{"formula": "gaseous SeH(NEt2)", "case": "name: (diethylamido)hydridoselenium", "xc": "ωB97M-V//ωB97X-D3(BJ)", "remark": "not checked against measurements; the ion is at best metastable", "adiabatic ionization potential [eV]": 7.49}